Computed values

AlB in R3m
functional: DFT (r2SCAN)
mean atomic volume: 11.1 Å³ per atom